With GW (G0W0 from r²SCAN), we obtain for MgPd<sub>3</sub>O<sub>6</sub> (magnesium palladium oxide) (No. 65) a calculated minimum vertical gap between the valence and conduction bands of 1.07 eV, a Z(VBM) of 0.69, a quasi-particle pole strength at the conduction band bottom of 0.72, a calculated band gap including spin-orbit coupling of 1.06 eV and a calculated min. direct gap (incl. SOC) of 1.06 eV.
Calculations on AgSnSbS<sub>4</sub> (No. 74) with hybrid DFT (HSE06) yield a calculated minimum vertical gap between the valence and conduction bands of 1.24 eV, a calculated band gap including spin-orbit coupling of 0.42 eV and a calculated min. direct gap (incl. SOC) of 1.24 eV.
Calculations on C<sub>12</sub>H<sub>8</sub>CuN<sub>2</sub>O<sub>4</sub> (No. 9) with hybrid DFT (HSE06) yield a calculated minimum vertical gap between the valence and conduction bands of 4.06 eV.
Calculations on SbAtBr<sub>2</sub> (No. 12) with hybrid DFT (HSE06) yield a calculated minimum vertical gap between the valence and conduction bands of 2.20 eV, a calculated band gap including spin-orbit coupling of 1.75 eV and a calculated min. direct gap (incl. SOC) of 1.81 eV.